DFT results

- MgCdTe2 [Pmc21]: MACE-MPA-0+D3(BJ) (machine-learned potential) V/N 34 Å³/atom